DFT results

ordered SrCd0.5Zn0.5OTe [P3m1]; SCAN+rVV10; E_form: -1.74 eV/atom
ordered In0.5Ga0.5Sb [P-4m2]; PET-OMat-S (machine-learned potential); E_form: 0.03 eV/atom
LuFeSi [P4/nmm]; PBEsol; E_form: -0.71 eV/atom
Cs2TiF2Br4 [C2/m]; vdW-DF-cx; E_form: -2.51 eV/atom
TaRh [P21/m]; LDA (remark: doubtful: it includes the strain energy of another functional's geometry); E_form: -0.45 eV/atom
LiNbRhGa [F-43m]; MS0; E_form: -0.62 eV/atom
ordered GaP0.375Sb0.625 [P3m1]; PBEsol; E_form: -0.14 eV/atom
MnPtFe6 [P-6m2]; TM (remark: doubtful: it includes the strain energy of another functional's geometry); E_form: 0.18 eV/atom
Sr3C [Cmme]; PBEsol; E_form: 0.54 eV/atom
TaPt2 [Fd-3m]; PBEsol; E_form: -0.28 eV/atom
ScNb2Al4 [I4/mmm]; r2SCAN; E_form: -0.45 eV/atom
Ti2CoAu [P4/mmm]; r2SCAN; E_form: -0.37 eV/atom
InSbS2 [C2/m]; HSE06 (remark: doubtful: it includes the strain energy of another functional's geometry); E_form: -0.42 eV/atom
Au6InSb [Pmm2]; r2SCAN; E_form: -0.02 eV/atom
ZrPt2In5 [I4/mmm]; PBEsol; E_form: -0.35 eV/atom
Zr4TaC3N2 [R-3m]; r2SCAN; E_form: -1.43 eV/atom
PtZrMoSe6 [P3m1]; r2SCAN+SOC (remark: doubtful: it includes the strain energy of another functional's geometry); E_form: -0.77 eV/atom
YTiVIr2 [I-4m2]; PET-OMAD-S (machine-learned potential); E_form: -0.62 eV/atom
ordered Ba0.75Sr0.25Mg [P4/mmm]; PET-MAD-S 1.6 (machine-learned potential); E_form: -0.07 eV/atom
Zr5Cu2Al [I4/mmm]; SCAN+rVV10 (remark: doubtful: it includes the strain energy of another functional's geometry); E_form: -0.23 eV/atom
Ti2Nb2C3 [R-3m]; PET-OMat-S (machine-learned potential); E_form: -0.64 eV/atom
Pt10PbSi [Pmmm]; HSE06; E_form: -0.22 eV/atom
ordered Al0.625Ga0.375P0.5As0.5 [Cm]; r2SCAN; E_form: -0.36 eV/atom
Ni3Cu5 [P4mm]; PBEsol; E_form: 0.02 eV/atom
AuIn2SnBi [P3m1]; r2SCAN; E_form: -0.04 eV/atom
ordered In0.5Al0.5BP2 [I-42m]; r2SCAN; E_form: -0.18 eV/atom
TaNbGe [P-62m]; MS-B86bl (remark: doubtful: it includes the strain energy of another functional's geometry); E_form: -0.32 eV/atom
HfTe5 [Cmcm]; LDA (remark: doubtful: it includes the strain energy of another functional's geometry); E_form: -0.39 eV/atom
Ag7Cu [Fm-3m]; SG4; E_form: 0.04 eV/atom
Li2CaAg2As2 [R-3m]; PBEsol; E_form: -0.63 eV/atom
Al4N3P [Amm2]; HSE06 (remark: doubtful: it includes the strain energy of another functional's geometry); E_form: -1.02 eV/atom
MgCu2GeSe4 [I-4]; SOGGA (remark: doubtful: it includes the strain energy of another functional's geometry); E_form: -0.41 eV/atom